1. ZnN6 [C2]: PET-OMat-S (machine-learned potential) volume 15 Å³/atom